Computed values

With r2SCAN meta-GGA, we obtain for tetragonal SrZrO3 [I4/mcm] a density of 5.41 g/cm³, an energy above competing phases of 10 meV/atom and a cohesive energy of 6.78 eV/atom. In the lab, it shows a density of 5.3 g/cm³ (tetragonal perovskite, 1173 K, theoretical density).
With r2SCAN, of the electrons alone, at long wavelengths, we obtain for ZrP2O6F2 [P-3m1] a birefringence of 0.143 and a refractive index of 1.648.
Calculations on Rb2CuAlSb2 (rubidium copper aluminum antimonide) [Pmmn] with r2SCAN+rVV10 yield a volume of 33 Å³ per atom.
With GGA-PBE, we obtain for CaRh6P4 (calcium rhodium phosphide) [P-6m2] an energy of formation of -0.9 eV per atom.